DFT results

GGA-PBEsol gives NiSn intermetallic [P63/mmc] (+1.5% uniaxial strain along [0001], other dimensions held) a DOS within ~0.2 eV of EF of 0.533 states/eV per atom, an average electron speed at the Fermi level of 6.873 10⁵ m/s, a strain energy Es of 2.292 meV per atom and an axial stress under uniaxial loading (tensile positive) of 2.888 GPa.
HSE gives Al2In2PSb3 [R3m] (-2% biaxial strain in the (0001) plane) a DOS within ~0.2 eV of EF of 0.025 states/eV per atom, a strain energy Es of 8.531 meV per atom and a mean in-plane stress σ∥ (positive = tensile) of -2.361 GPa.
r²SCAN predicts that the scandium silicide Sc2Si3 [Imm2] has a DOS within ~0.2 eV of EF of 0.343 states/eV per atom, a Drude ħω_p (rms average over x, y and z) of 2.791 eV and a direction-averaged ρλ of 29.76 10⁻¹⁶ Ω m².
optPBE-vdW predicts that the strontium rhodium silicide SrRhSi [P4/nmm] has a DOS within ~0.2 eV of EF of 0.530 states/eV per atom.
HSE12s predicts that the hafnium vanadium nitride Hf3VN4 [P-6m2] has a DOS within ~0.2 eV of EF of 0.394 states/eV per atom.
r²SCAN-L predicts that AgLa intermetallic [Pm-3m] has a DOS within ~0.2 eV of EF of 1.039 states/eV per atom and an average electron speed at the Fermi level of 4.486 10⁵ m/s.
GGA-PBEsol predicts that the lutetium hafnium germanide LuHfGe4 [Pm] (remark: doubtful: it relaxed to a cell whose proportions differ from the given one's by over 8%) has a DOS within ~0.2 eV of EF of 0.277 states/eV per atom, a polycrystalline shear modulus in the Voigt-Reuss-Hill approximation of 72.16 GPa, a modulus of elasticity (Hill average) of 174.8 GPa, a νH of 0.212, a polycrystalline longitudinal sound velocity of 4.494 km s⁻¹ and a vt (polycrystal) of 2.718 km s⁻¹.
r²SCAN predicts that the europium iron cobalt phosphide EuFeCoP2 [I-4m2] has a DOS within ~0.2 eV of EF of 0.524 states/eV per atom, a spin polarization around the Fermi energy of 23.97 % and a largest single-site spin moment (m_max) of 6.833 Bohr magnetons.
HSE predicts that LuCo3B2 [P6/mmm] has a DOS within ~0.2 eV of EF of 0.301 states/eV per atom.
r²SCAN predicts that Ba2SrNa intermetallic [Pmmm] has a DOS within ~0.2 eV of EF of 1.063 states/eV per atom, an average electron speed at the Fermi level of 3.157 10⁵ m/s, a Drude ħω_p (rms average over x, y and z) of 2.555 eV and a direction-averaged ρλ of 28.42 10⁻¹⁶ Ω m².
GGA-PBEsol gives ZrSi2Ge [I4/mmm] (on the lattice of ZrGa2Ge) a DOS within ~0.2 eV of EF of 0.536 states/eV per atom, an average electron speed at the Fermi level of 5.610 10⁵ m/s, a Drude ħω_p (rms average over x, y and z) of 6.420 eV, a ħω_p,ab of 6.668 eV, a free-carrier plasma energy in the c direction of 5.892 eV and a direction-averaged ρλ of 8.939 10⁻¹⁶ Ω m².
AM05 gives the tungsten vanadium carbide WV3C4 [P-6m2] (on the lattice of WMo3C4) a DOS within ~0.2 eV of EF of 1.014 states/eV per atom.
r²SCAN predicts that ZrAu intermetallic [P4/mmm] (on the lattice of TiAu) has a DOS within ~0.2 eV of EF of 0.748 states/eV per atom, an average electron speed at the Fermi level of 6.856 10⁵ m/s, a Drude ħω_p (rms average over x, y and z) of 8.054 eV, a ħω_p,ab of 8.414 eV, a free-carrier plasma energy in the c direction of 7.281 eV and a direction-averaged ρλ of 5.955 10⁻¹⁶ Ω m².
rVV10 predicts that BAl3N3Sb [P3m1] has a DOS within ~0.2 eV of EF of 0.163 states/eV per atom, an elastic tensor component C11 of 220.8 GPa, an elastic tensor component C12 of 67.51 GPa, an elastic tensor component C13 of 13.43 GPa, an elastic tensor component C33 of 81.69 GPa and an elastic tensor component C44 of -11.57 GPa.
r²SCAN+rVV10 predicts that Ti3Pd intermetallic [Pm-3n] has a DOS within ~0.2 eV of EF of 1.277 states/eV per atom.
HSE predicts that NiCo2Al3 [P4/mmm] has a DOS within ~0.2 eV of EF of 0.217 states/eV per atom.
rVV10 predicts that 2Ha-TaSe2 has a DOS within ~0.2 eV of EF of 0.866 states/eV per atom.
DFT-LDA gives NbRuRhAl intermetallic [P4mm] a DOS within ~0.2 eV of EF of 0.655 states/eV per atom and an average electron speed at the Fermi level of 4.047 10⁵ m/s.
optB86b-vdW gives the tungsten molybdenum silicide W5MoSi2 [P-4m2] a DOS within ~0.2 eV of EF of 0.445 states/eV per atom.
r²SCAN gives Sc2GeSe [R-3m] a DOS within ~0.2 eV of EF of 0.160 states/eV per atom and an average electron speed at the Fermi level of 5.575 10⁵ m/s.
LDA (VWN) predicts that ZrFeRhGa intermetallic [F-43m] (-0.75% biaxial strain in the (001) plane) has a DOS within ~0.2 eV of EF of 0.178 states/eV per atom and an average electron speed at the Fermi level of 2.870 10⁵ m/s.
GGA-PBEsol gives the molybdenum niobium antimonide Mo2NbSb [P42/mmc] a DOS within ~0.2 eV of EF of 0.540 states/eV per atom, a polycrystalline shear modulus in the Voigt-Reuss-Hill approximation of 107.3 GPa, a modulus of elasticity (Hill average) of 277.2 GPa, an elastic tensor component C11 of 412.0 GPa, an elastic tensor component C12 of 133.5 GPa and an elastic tensor component C13 of 134.1 GPa.
HSE predicts that the titanium carbide Ti4C [I41/amd] has a DOS within ~0.2 eV of EF of 0.628 states/eV per atom.
AM05 predicts that the barium cadmium copper phosphide BaCdCu2P2 [P-3m1] has a DOS within ~0.2 eV of EF of 0.157 states/eV per atom.